{"compound": "CsCl-type RhIn", "space_group": "Pm-3m", "system": "+3% biaxial strain in the (001) plane, other dimensions held", "method": "DFT-HSE06", "calculated band gap [eV]": 0.00}
{"compound": "trigonal KCsSF6", "space_group": "P312, no. 149", "method": "DFT-PBEsol", "volume [Å³ per atom]": 21.3}
{"compound": "Pb3HgZn3S7", "space_group": "R3m", "method": "DFT-PBEsol", "volume [Å³ per atom]": 25.5}
{"compound": "rhombohedral WTa2B6", "space_group": "R-3m, no. 166", "system": "+1% strain applied along the [11-20] axis", "method": "DFT-PBEsol", "density of states within about 0.2 eV of the Fermi level [states/eV per atom]": 0.388, "energy relative to the unstrained cell [meV/atom]": 1.324, "uniaxial stress, positive in tension [GPa]": 4.620}
{"compound": "tetragonal InAsS4", "space_group": "I-4, no. 82", "method": "DFT-r2SCAN", "lowest optical phonon at the zone centre (negative if imaginary) [cm⁻¹]": 76.52}
{"compound": "trigonal VSc3C2P2", "space_group": "P-3m1, no. 164", "method": "PBEsol+DMFT", "largest lasting moment of a d shell in the paramagnet [μB]": 0.228, "largest instantaneous moment of a d shell [μB]": 1.774, "mass enhancement of the quasiparticles": 1.116}
{"compound": "tetragonal FeRb2F5", "space_group": "P4/mmm, no. 123", "experiment": "FeRb2F5 (Pnma): ordered moment 3.5 μB (for Fe, 0 K, neutron diffraction)", "method": "LDA+U", "largest spin moment on one atom [μB]": 4.268}
{"compound": "monoclinic Bi2SbS2", "space_group": "C2/m, no. 12", "system": "under biaxial strain of +4.5% in the (001) plane", "method": "DFT-HSE06", "calculated band gap [eV]": 0.66}
{"compound": "trigonal Mo2AgAlO8", "space_group": "P-3m1, no. 164", "method": "r2SCAN+rVV10", "remark": "doubtful", "hole mass (harmonic mean over directions) [m_e]": 6.040}
{"compound": "AuCuBr6", "space_group": "P3", "method": "DFT-r2SCAN", "density of states within about 0.4 eV of the Fermi level [states/eV per atom]": 0.749, "energy relative to the R-3 order [meV/atom]": 12.06}
{"compound": "monoclinic Au4Mo", "space_group": "C2/m, no. 12", "system": "+2% equibiaxial strain in (010), other strain components zero", "method": "rMS-RPBEl", "density of states within about 0.4 eV of the Fermi level [states/eV per atom]": 0.648, "largest spin moment on one atom [μB]": 1.946}
{"compound": "cubic CuPdSc2", "space_group": "Fm-3m, no. 225", "method": "optB86b-vdW", "bulk modulus [GPa]": 107}
{"compound": "orthorhombic PbAu3La4", "space_group": "Pmm2, no. 25", "system": "at the lattice parameters of La4Au3Ge", "method": "DFT-PBEsol", "elastic Debye temperature [K]": 119.1}
{"compound": "cubic Xe (xenon)", "space_group": "Im-3m, no. 229", "system": "pressurized to 1 GPa", "experiment": "Xe (solid, Fm-3m) at ambient pressure: refractive index 1.49 (40 K)", "method": "HISS", "onset of strong absorption (10 per μm) [eV]": 8.622, "reflectance at 589 nm [%]": 5.325, "refractive index at 589 nm": 1.600, "extinction coefficient at 589 nm": 0.000, "refractive index at 193 nm": 1.798, "extinction coefficient at 193 nm": 0.000}
{"compound": "LuInSn2", "space_group": "P4/nmm", "method": "PET-OMAD-S (machine-learned potential)", "bulk modulus [GPa]": 66}
{"compound": "cubic SnCo7", "space_group": "Fm-3m, no. 225", "method": "MACE-MPA-0 (machine-learned potential)", "longitudinal speed of sound in a polycrystal [km/s]": 5.506, "transverse speed of sound in a polycrystal [km/s]": 2.889, "elastic Debye temperature [K]": 419.7}
{"compound": "hexagonal TiFeAs", "space_group": "P-62m, no. 189", "method": "DFT (LDA)", "volume [Å³ per atom]": 13.5}
{"compound": "orthorhombic Zn2Ba3Ge2", "space_group": "Immm, no. 71", "method": "DFT-PBEsol", "density [g/cm³]": 5.512, "mean distance to the nearest neighbour [Å]": 2.917, "lattice constant a [Å]": 4.384, "lattice constant b [Å]": 4.880, "lattice constant c [Å]": 19.38, "mean distance from the Zn site to its 3 nearest neighbours [Å]": 2.555}
{"compound": "IrInF6", "space_group": "R-3m", "method": "DFT-PBEsol", "formation energy [eV per atom]": -1.73}
{"compound": "rhombohedral SbGaN2", "space_group": "R-3m, no. 166", "method": "DFT (LDA)", "formation energy [eV per atom]": 0.08}
{"compound": "trigonal BiRu2O6", "space_group": "P-31m, no. 162", "method": "SevenNet-0 (machine-learned potential)", "elastic constant C44 [GPa]": 26.26, "Poisson's ratio (Hill average)": 0.388, "longitudinal speed of sound in a polycrystal [km/s]": 4.300, "transverse speed of sound in a polycrystal [km/s]": 1.837, "elastic Debye temperature [K]": 263.6}
{"compound": "tetragonal Fe2LaC2", "space_group": "I4/mmm, no. 139", "method": "DFT-PBEsol", "elastic constant C33 [GPa]": 243.2, "elastic constant C44 [GPa]": 67.07, "Poisson's ratio (Hill average)": 0.273, "longitudinal speed of sound in a polycrystal [km/s]": 6.192, "transverse speed of sound in a polycrystal [km/s]": 3.459, "elastic Debye temperature [K]": 500.6}
{"compound": "orthorhombic Ti2FeSi2", "space_group": "Immm, no. 71", "method": "PET-OMat-S (machine-learned potential)", "volume [Å³ per atom]": 14.0}
{"compound": "SnO", "space_group": "P63mc", "experiment": "SnO (P4/nmm): smallest direct gap 2.27 eV", "method": "DFT-HSE06", "calculated smallest direct gap [eV]": 2.322}
{"compound": "NbCu7", "space_group": "Fm-3m", "system": "-1.6% biaxial strain in the (001) plane", "method": "DFT-PBEsol", "remark": "doubtful", "density of states within about 0.2 eV of the Fermi level [states/eV per atom]": 0.685, "largest spin moment on one atom [μB]": 0.820}
{"compound": "triclinic C6H2Ga2Cl2O4", "space_group": "P-1, no. 2", "method": "HSE06+D3", "volume [Å³ per atom]": 13.2}
{"compound": "pyrochlore Pt2Lu2O7", "method": "DFT-r2SCAN", "onset of strong absorption (10 per μm) [eV]": 3.187, "reflectance at 589 nm [%]": 22.84, "refractive index at 589 nm": 2.831, "extinction coefficient at 589 nm": 0.000, "refractive index at 193 nm": 1.837, "extinction coefficient at 193 nm": 1.251}
{"compound": "rhombohedral SnCdNa2Cl6", "space_group": "R3, no. 146", "method": "DFT-r2SCAN", "remark": "without LO-TO splitting", "highest zone-center phonon [cm⁻¹]": 247}
{"compound": "Ca6Ga2O", "space_group": "Fm-3m", "method": "DFT-r2SCAN", "density of states within about 0.2 eV of the Fermi level [states/eV per atom]": 1.019, "elastic constant C11 [GPa]": 33.13, "elastic constant C12 [GPa]": 41.06, "elastic constant C44 [GPa]": 35.54}
{"compound": "orthorhombic Ir2Ta", "space_group": "Cmmm, no. 65", "system": "-3% strain applied along the [100] axis", "method": "vdW-DF2", "density of states within about 0.2 eV of the Fermi level [states/eV per atom]": 0.520}
{"compound": "rhombohedral TiZr2Hf2O10", "space_group": "R3m, no. 160", "method": "DFT-r2SCAN", "hole mass (harmonic mean over directions) [m_e]": 0.829}
{"compound": "triclinic C10H12N2O4", "space_group": "P-1, no. 2", "method": "PBEsol+D3(BJ)", "calculated band gap [eV]": 4.23}